Formula	Space group	Case	Theory	Remark	Result
CsPbBrCl2 perovskite	P4/mmm	uniaxially strained by +0.75% along [001]	PET-MAD-S 1.6 (machine-learned potential)	-	volume 39 Å³/atom
WMoO6	P4cc	-0.75% uniaxial strain along [001]	PBEsol	doubtful	mean electron effective mass 0.24 m_e
AgAu2Sn	Pmm2	+3.6% strain along [010], no Poisson relaxation	r²SCAN	-	density of states within about 0.2 eV of the Fermi level 0.287 states/eV per atom
ordered CoSi0.25Ge0.75	R3	+2% biaxial strain parallel to (0001), zero out-of-plane strain	MACE-MPA-0 (machine-learned potential)	-	energy relative to the unstrained cell 11.60 meV/atom; mean in-plane stress, positive in tension 7.248 GPa